Computed values

harmonic transition-state theory on optB88-vdW//rev-vdW-DF2 run on the reaction Ru(CH2CHCHCH2)(CO)3* → Ru(CH2CHCHCH2)(CO)2* + CO* on Ru(0001) precovered with 7.5 NH per nm², 1.59 nm² cell (remark: the same calculation in rev-vdW-DF2 missed its lab check on clean surfaces' barriers; the layer has a lower arrangement that the search missed; may be too fast, as any rise to the separated fragments isn't counted) finished: log10 of the reaction probability per collision from the gas (300 °C, if the layer doesn't block it) = 0.0